According to optB88-vdW, a neutral vacancy on the copper sublattice in tetragonal Ag1 Cu1 In4 in I422 (24-atom host supercell) has an electronic density of states near the Fermi level (within about 0.4 eV) of 0.415 states/eV per atom.
According to LDA, substitutional cadmium on the aluminum site (next to 6 Ni) in trigonal Al6 Cu1 Ni2 Pt1 in P3m1 (substitution level 1/18) has an electronic density of states near the Fermi level (within about 0.4 eV) of 0.257 states/eV per atom.
At the PBE level, a neutral Cr vacancy in TiCrC2 in R-3m (28-atom cell) (remark: doubtful: the average over energy may be far from the value at the Fermi level itself, and can even change the other way) shows an electronic density of states near the Fermi level (within about 0.4 eV) of 0.497 states/eV per atom.
At the PBEsol level, rhombohedral Au4 Bi1 Sn1 in R3 shows an electronic density of states near the Fermi level (within about 0.4 eV) of 0.327 states/eV per atom.
According to PBEsol, tetragonal H4 Li4 Rh1 in I4/m has an electronic density of states near the Fermi level (within about 0.4 eV) of 0.141 states/eV per atom.
At the LDA level, a neutral vacancy on the hafnium sublattice in trigonal Hf1 N3 Ti1 V1 in P3m1 (24-atom host supercell) shows an electronic density of states near the Fermi level (within about 0.4 eV) of 0.411 states/eV per atom.
At the PBE level, substitutional antimony on the silicon site (next to 4 Si, 1 Ta and 3 Ti) in orthorhombic Si8 Ta1 Ti3 in Amm2 (6.25% Sb-doped) shows an electronic density of states near the Fermi level (within about 0.4 eV) of 0.423 states/eV per atom.
At the r2SCAN+rVV10 level, MgAg in R-3m shows an electronic density of states near the Fermi level (within about 0.4 eV) of 0.282 states/eV per atom.